| Crystal | Space group | Functional | Remark | Result |
|---|---|---|---|---|
| B19 VPt | Pmma | DFT-r2SCAN | - | bulk modulus 261 GPa |
| cubic Co₃InC | Pm3̄m | DFT-r2SCAN | doubtful: the cells may be in different spin or electronic states, so their differences needn't come from the stated change | lattice constant a 3.792 Å; density 9.245 g/cm³; mean distance to the nearest neighbour 2.053 Å; mean distance from C to its 6 nearest neighbours 1.896 Å |